Computed values

(100) BiAsS3 surface [Pnma], top layer S, then As (out of AsS), S, S (out of AsS) and 2 Bi, from the bulk band edges; DFT-HSE06; electron affinity χ: 4.9 eV
(11-1) Cu2ZnSiTe3S surface [Cm], top layer half a plane of Zn, then S, from the bulk band edges; DFT-HSE06; electron affinity χ: 4.5 eV
α-aluminum oxide, yttrium–nitrogen defect pair (Y_Al–N_O); DFT-r2SCAN (remark: the host may rearrange around N_O–Y_Al(+3)); metastable (+3/+2) triple donor level above the valence band: 0.14 eV
TiNbC2 [R-3m], (10-11) surface, ending in half a plane of Nb over C; DFT-r2SCAN; tensile surface stress τ averaged over in-plane directions: 0.7 N/m
Tl2HfSe3 [P21/m], vanadium on the hafnium site; r2SCAN+rVV10 with HSE06 band edges (remark: further charges may be stable); ZPL of the conduction-band-to-defect transition (initial charge state -1): 0.59 eV; relaxation energy E_rel (electron capture, initial charge -1): 0.31 eV; avg. phonon energy (e⁻ capture at q = -1): 19 meV; Huang–Rhys factor (lower bound) for electron capture in the -1 charge state: 16.1; classical NMP barrier (e⁻ capture, initial charge state -1): 0.07 eV
(100) CuAs2O6 surface [C2/c], top layer O, then O, As and O, from the bulk band edges; DFT-HSE06; electron affinity χ: 6.4 eV
(01-1) K2Cu3(SeO3)4 surface [P-1], top layer O, then Se; DFT-r2SCAN; μ_loc (topmost Cu atoms): 0.63 μ_B
RbAuSe [Cmcm], nitrogen on the selenium site, in the growth that favours it most; r2SCAN+rVV10 with HSE06 band edges; E_f(q = +1, E_F = E_VBM): 3.85 eV; E_f(q = 0, E_F = E_VBM): 3.53 eV; E_f(q = -1, E_F = E_VBM): 5.22 eV